{"compound": "Sc3NiGa2Al3", "space_group": "P-62m", "method": "PET-OMat-S (machine-learned potential)", "elastic constant C44 [GPa]": 91.82, "Poisson's ratio (Hill average)": 0.204, "longitudinal speed of sound in a polycrystal [km/s]": 6.457, "transverse speed of sound in a polycrystal [km/s]": 3.936, "elastic Debye temperature [K]": 500.5}